crystal  system  functional  remark  C_Q (e²qQ/h) of ⁷¹Ga [MHz]  quadrupolar asymmetry
a-InGaZnO₄ (cooling rate 3 K/ps)  Ga atom (bonded to 5 O; 3.26 Å from the defect) at interstitial H (charge -1; as a hydroxyl; nearest metals Zn at 2.4 Å, Ga at 2.5 Å, In at 2.6 Å, In at 2.7 Å and Zn at 3.0 Å)  r²SCAN  such values missed their lab check; a learned potential made the glass; it may ionize in a larger cell; metals trap two of the electrons, and in HSE06 such forms are almost never as stable as charge +1; includes a lasting rearrangement of the glass  -19.6  0.20